{"compound": "F on O's site in amorphous In-Ga oxide (In:Ga = 3:1)", "system": "at an O site originally bonded to Ga at 1.81 Å, Ga at 1.99 Å, In at 2.10 Å", "method": "r²SCAN", "remark": "a learned potential made the glass; not checked against measurements; one site in one model", "Fermi level, counted upwards from the conduction band minimum, at which the ion takes two electrons and parts into a neutral O vacancy and a distant ion (charge +1) [eV]": 0.96}
{"compound": "OH-bearing amorphous Al2O3 in reconstructed form, with HCl added at 0.9 per nm²", "system": "recoil ejection of AlCl from the surface, kick along the outward normal to the group fragment of 1 Al and 1 Cl as a whole, which has 4 Al-O bonds to the surface and whose Al lies 2.50 Å below the highest atom, 1.11 nm² cell at 0 K, one trajectory after a recoil of 20.39 eV", "method": "r2SCAN molecular dynamics", "remark": "a learned potential made the glass", "magnetic moment within the fragment of 1 Al and 1 Cl's atomic spheres (at 6.83 fs) [μB]": 0.00, "magnetic moment within the fragment of 1 Al and 1 Cl's atomic spheres (at 13.87 fs) [μB]": 0.00, "magnetic moment within the fragment of 1 Al and 1 Cl's atomic spheres (at 21.32 fs) [μB]": 0.00, "magnetic moment within the fragment of 1 Al and 1 Cl's atomic spheres (at 30.93 fs) [μB]": 0.00, "magnetic moment within the fragment of 1 Al and 1 Cl's atomic spheres (at 41.42 fs) [μB]": 0.51, "magnetic moment within the fragment of 1 Al and 1 Cl's atomic spheres (at 53.42 fs) [μB]": 0.48}